Computed values

compound	system	theory	remark	result
B on Ru's site in amorphous Ru70Ta30	mean over sites	RPBE on r2SCAN geometries	not checked against measurements; a learned potential made the glass; some hops differ from the host atom's; sites were chosen for an easy hop of the host's atom	binding energy of the solute–V_Ru pair at neighbouring sites (positive = bound) 0.52 eV
substitutional gold on an ruthenium site in a-Ru70Ta30	site average	RPBE on r2SCAN geometries	not checked against measurements; a learned potential made the glass; only 2 sites gave a value; sites were chosen for an easy hop of the host's atom	binding energy of the solute–V_Ru pair at neighbouring sites (positive = bound) 0.27 eV; energy barrier for hopping into an adjacent Ru vacancy 0.15 eV
substitutional indium on an ruthenium site in a-Ru72B28	site average	r2SCAN	not checked against measurements; a learned potential made the glass; some hops differ from the host atom's; sites were chosen for an easy hop of the host's atom	binding energy of the solute–V_Ru pair at neighbouring sites (positive = bound) 0.56 eV
substitutional gallium on an ruthenium site in a-Ru46W28N26	site average	PBEsol on r2SCAN geometries	not checked against measurements; a learned potential made the glass; only 2 sites gave a value; sites were chosen for an easy hop of the host's atom	binding energy of the solute–V_Ru pair at neighbouring sites (positive = bound) 0.36 eV
substitutional beryllium on an ruthenium site in a-Ru50Ta50	site average	RPBE on r2SCAN geometries	not checked against measurements; a learned potential made the glass; only 2 sites gave a value; sites were chosen for an easy hop of the host's atom	binding energy of the solute–V_Ru pair at neighbouring sites (positive = bound) -0.47 eV; energy barrier for hopping into an adjacent Ru vacancy 0.58 eV
substitutional rhenium on an ruthenium site in a-Ru72B28	site average	r2SCAN	not checked against measurements; a learned potential made the glass; sites were chosen for an easy hop of the host's atom	binding energy of the solute–V_Ru pair at neighbouring sites (positive = bound) -0.07 eV; energy barrier for hopping into an adjacent Ru vacancy 0.95 eV
substitutional molybdenum on an ruthenium site in a-Ru50Ta50	site average	r2SCAN	not checked against measurements; a learned potential made the glass; only 1 site gave a value; sites were chosen for an easy hop of the host's atom	binding energy of the solute–V_Ru pair at neighbouring sites (positive = bound) -0.16 eV
substitutional tungsten on an ruthenium site in a-Ru46W28N26	site average	r2SCAN	not checked against measurements; a learned potential made the glass; only 1 site gave a value; sites were chosen for an easy hop of the host's atom	binding energy of the solute–V_Ru pair at neighbouring sites (positive = bound) 0.04 eV; excess activation energy of vacancy-mediated hopping over Ru's own (hop barrier difference less vacancy binding) -0.55 eV